With DFT-r2SCAN, we obtain for the (101) surface of Nb5Te4 in I4/m (10.3 Å film) a nearest-neighbor distance averaged over all atoms of 2.753 Å, a separation of the film's two opposite outermost atomic planes of 9.772 Å and a shortest interatomic contact of 2.539 Å.
Calculations on the (001) surface of NiFe2 in Cmcm (t_film = 3.4 Å) with DFT-PBEsol yield a nearest-neighbor distance averaged over all atoms of 2.357 Å, a separation of the film's two opposite outermost atomic planes of 1.770 Å and a shortest interatomic contact of 2.337 Å.